crystal; space group; case; theory; remark; result
NaCrSe₂(112̄0); R3̄m; film thickness 7.6 Å; revPBE; -; E_vac − E_CBM 3.99 eV
TaWSe₄; -; V_Ta⁰ center in a sheet, 36-atom simulation cell; DFT (PBEsol); -; electron work function 5.33 eV
GeAsSe; Pnna; sheet, 1 layer; DFT-LDA; -; valence band maximum below the vacuum level 5.64 eV
KNi₂Se₂(100); I4/mmm; film thickness 7.7 Å; r2SCAN meta-GGA; doubtful: it includes the strain energy of another functional's geometry; surface energy per unit area 0.43 J/m2
ordered TiSi₀.₅Ge₀.₅(010); C2/m; film thickness 7.3 Å; DFT-LDA; doubtful: it includes the strain energy of another functional's geometry; surface energy per unit area 2.08 J/m2
bulk Janus 3R-MoSSe; -; two-dimensional structure, 2-layer; HSE06 hybrid DFT; doubtful; valence band maximum below the vacuum level 4.89 eV
HfZrSi₂O₈; I4̄m2; V_Si⁰ center (site 1 of 2), 36-atom cell, chemical potentials of the pure elements; WC; doubtful: it includes the strain energy of another functional's geometry; formation energy E_f 14.75 eV
In₄Ga₄Se₅S₃; -; two-dimensional structure; HSE03; -; valence band maximum below the vacuum level 6.40 eV